Simulation summary

tetragonal Nb5Sb4 (I4/m), DFT-r2SCAN optimised crystal structure
functional: r2SCAN meta-GGA
ballistic conductance per area (across the (001) plane): 0.339 ×10¹⁵ S/m²
ballistic conductance per area (across the (100) plane): 0.288 ×10¹⁵ S/m²
ballistic conductance per area (across the (110) plane): 0.262 ×10¹⁵ S/m²
ballistic conductance per area (across the (101) plane): 0.334 ×10¹⁵ S/m²
ballistic conductance per area (across the (111) plane): 0.330 ×10¹⁵ S/m²

cubic Rh3YC (Pm-3m), DFT-r2SCAN optimised crystal structure
functional: LAK
ballistic conductance per area (across the (001) plane): 0.118 ×10¹⁵ S/m²
ballistic conductance per area (across the (110) plane): 0.103 ×10¹⁵ S/m²
ballistic conductance per area (across the (111) plane): 0.104 ×10¹⁵ S/m²

Ta2NiSe5 (Cmcm), r2SCAN structure, axes a < b < c
functional: DFT (PBEsol)
remark: without dispersion, so weakly bound layers or chains may lie too far apart
ballistic conductance per area (across the (111) plane): 0.131 ×10¹⁵ S/m²

orthorhombic I (Immm), r2SCAN-relaxed structure, a < b < c
functional: DFT (PBEsol)
remark: without dispersion, so weakly bound layers or chains may lie too far apart; the lattice has imaginary phonons at 295 K in one or more functionals
ballistic conductance per area (across the (111) plane): 0.619 ×10¹⁵ S/m²

C49 HfSi2, r²SCAN meta-GGA geometry, axes labelled b, a, c from longest to shortest
functional: r²SCAN+SOC
ballistic conductance per area (across the (111) plane): 0.372 ×10¹⁵ S/m²

orthorhombic NiMgGe (Pnma)
functional: TASK
remark: not checked against measurements
ballistic conductance per area (across the (111) plane): 0.592 ×10¹⁵ S/m²
ballistic conductance per area (mean over all planes): 0.530 ×10¹⁵ S/m²

D019 Ir3W (P63/mmc), DFT-r2SCAN optimised crystal structure
functional: DFT (PBEsol)
ballistic conductance per area (across the (0001) plane): 0.737 ×10¹⁵ S/m²
ballistic conductance per area (across the (10-10) plane): 0.652 ×10¹⁵ S/m²
ballistic conductance per area (across the (11-20) plane): 0.646 ×10¹⁵ S/m²
ballistic conductance per area (across the (10-11) plane): 0.779 ×10¹⁵ S/m²

fcc Cu, DFT-r2SCAN optimised crystal structure
functional: r2SCAN meta-GGA
ballistic conductance per area (across the (001) plane): 1.11 ×10¹⁵ S/m²
ballistic conductance per area (across the (110) plane): 1.17 ×10¹⁵ S/m²
ballistic conductance per area (across the (111) plane): 1.12 ×10¹⁵ S/m²